r²SCAN run on β-Si3N4, B(Si)-P(Si) associate, net charge 0 e (remark: such values missed their lab check) finished: initial-state N 1s core-level binding energy shift relative to the pristine crystal for an atom 0.9 Å from the defect center = 0.47 eV, N 1s binding-energy shift from the defect-free crystal in the initial-state approximation (average of 2 atoms 2.1 Å from the defect center) = -0.30 eV, N 1s binding-energy shift from the defect-free crystal in the initial-state approximation (average of 2 atoms 2.2 Å from the defect center) = 0.86 eV, initial-state Si 2p core-level binding energy shift relative to the pristine crystal for an atom 2.6 Å from the defect center = 0.09 eV, initial-state Si 2p core-level binding energy shift relative to the pristine crystal for an atom 2.7 Å from the defect center = 0.04 eV, initial-state N 1s core-level binding energy shift relative to the pristine crystal for an atom 2.9 Å from the defect center = -0.39 eV